Computed values

1. K4MgCdSn2 [P-6m2]: DFT-PBEsol volume 35.4 Å³/atom
2. Zr2Ta2Rh [I4/mmm]: MACE-MPA-0 (machine-learned potential) volume 18.8 Å³/atom
3. magnesium orthotitanate [Pbam, no. 55], titanium-site bismuth, 1 of 4 replaced: r²SCAN0 (remark: doubtful) calculated maximum gap around the Fermi energy 2.026 eV, net μ_spin per cell 0.333 μ_B, largest single-site spin moment (m_max) 0.067 μ_B
4. Ge4C [P-1]: DFT-HSE06 electronic DOS in a window of about ±0.4 eV centered on the Fermi energy 0.034 states/eV per atom
5. intermetallic La4PtPd3 [Pmm2, no. 25]: DFT-HSE06 electronic DOS in a window of about ±0.4 eV centered on the Fermi energy 0.617 states/eV per atom
6. A15 Nb3Rh, rhodium-site arsenic, 1 of 8 replaced: OFR2 (remark: doubtful: it includes the strain energy of another functional's geometry) substitution energy E_sub -0.34 eV
7. AuAl [Pnma]: LDA+SOC volume 16.5 Å³/atom
8. zirconium iron silicide (ZrFe4Si2) [P4_2/mnm, no. 136], (100) face, d_slab = 6.8 Å: DFT-HSE06 calculated band-gap energy 0.00 eV
9. intermetallic Pt5Cu [C2/m, no. 12], (100) face, d_slab = 17.4 Å: DFT-r2SCAN electron work function 5.78 eV
10. pyrite-type magnesium peroxide, magnesium-site gold, 1 of 16 replaced: DFT-r2SCAN substitution energy E_sub 8.18 eV
11. intermetallic Ni2Cu [I4_1/amd, no. 141]: PET-OMat-S (machine-learned potential) volume 11.0 Å³/atom
12. silver chromium tin sulfide (Ag2Cr2SnS6) [C2/m, no. 12], (110) face, d_slab = 10.3 Å: DFT-r2SCAN mean nearest-neighbor separation 2.339 Å, separation of the film's two opposite outermost atomic planes 9.498 Å, shortest nearest-neighbor distance 2.242 Å